Simulation summary

compound & symmetry & method & ΔHf [eV/atom] \\
\hline
TiMo3Si2C6 & P3m1, trigonal & r²SCAN-L & 0.13 \\
Gd3RbNa2S6 & C2/m, monoclinic & SevenNet-l3i5 (machine-learned potential) & -1.83 \\
CaLu2O4 & Cmcm & r2SCAN meta-GGA & -3.64 \\
NaMgSb & P4/nmm, tetragonal & DFT (PBEsol) & -0.50 \\